Computed values

(101) InSbSn2 surface (space group Pmmn) by r2SCAN+rVV10 → γ_surf 0.69 J/m^2
CrFeNiO4 (space group Imma) by r²SCAN → calculated energy band gap 1.32 eV
ilmenite-type MgO3Sn by HSE → ΔEf -2.13 eV per atom
monoclinic AgO by HSE → calculated smallest direct gap 1.35 eV, density ρ 7.35 g cm⁻³; vs expt.: density 7.483 g/cm³ (298 K)
AlHf6P2 (space group I4/mmm) by r2SCAN+rVV10 → ΔEf -0.65 eV per atom
Na2YbMgS3 (space group Pnma) by r²SCAN → volume 21.4 Å^3/atom
MgPtMoO6 (space group P6322) by r²SCAN → density ρ 6.59 g cm⁻³, formation energy with respect to competing phases 199 meV per atom, cohesive energy of the solid 5.01 eV per atom
P2Ru2Se (space group P2_1) by r2SCAN+rVV10 (remark: the magnetic order is undecided) → site magnetic moment (max.) 0.19 Bohr magnetons, saturation magnetisation μ_0M_s 0.00 T, absolute spin polarisation at the Fermi level 0.00 %, FM stabilisation energy against the most favourable competing order -1 meV per magnetic atom
O8Ta2Zn3 (space group C2/c) by r²SCAN → density ρ 7.16 g cm⁻³, formation energy with respect to competing phases -1 meV per atom, cohesive energy of the solid 5.75 eV per atom
Al7Cr4Nb (space group P4/mmm) by r²SCAN → magnetization M 0.00 μB/atom
CaIrO3F (space group Pnn2) by r²SCAN → density ρ 7.04 g cm⁻³, formation energy with respect to competing phases 49 meV per atom, cohesive energy of the solid 5.18 eV per atom, DOS(EF) 0.23 per eV per atom
Al3C2 (space group P-3m1) by r²SCAN → volume 12.1 Å^3/atom
KFePdF6 (space group I4/mmm) by r2SCAN+U → density ρ 3.84 g cm⁻³, formation energy with respect to competing phases 22 meV per atom
Fe5Mo3O12 (space group R-3) by r2SCAN+U → density ρ 5.80 g cm⁻³
Mg5O6V (space group P4/mmm) by r2SCAN+U → ΔEf -2.89 eV per atom
CuO (space group P4_2/m) by r2SCAN+U → net magnetic moment per magnetic atom with unconstrained spin directions 0.00 Bohr magnetons
(AsF3)(BF3) (space group P-1) by r2SCAN+rVV10 → volume 14.3 Å^3/atom
BiPd3 (space group Pm-3m) by r2SCAN+rVV10 → magnetization M 0.00 μB/atom
HfMn3Co3Ru (space group R-3m), (01-12) surface by r²SCAN → work function 4.15 eV
Ge8InRb7Te12 (space group R3) by r2SCAN+rVV10 → density ρ 4.59 g cm⁻³, formation energy with respect to competing phases 138 meV per atom, cohesive energy of the solid 3.01 eV per atom
keithconnite (Pd20Te7) by r²SCAN → ΔEf -0.28 eV per atom
BiFe3O6 (space group R-3) by r2SCAN+U+rVV10 → volume 12.4 Å^3/atom
Mg2Sb2O7 (space group Fd-3m) by r²SCAN → density ρ 5.26 g cm⁻³, formation energy with respect to competing phases 143 meV per atom, cohesive energy of the solid 4.58 eV per atom
Rb2Pt3TiI6Cl6 (space group P-1), (112) surface by r²SCAN (remark: perhaps lowered by a distortion) → γ_surf 0.15 J/m^2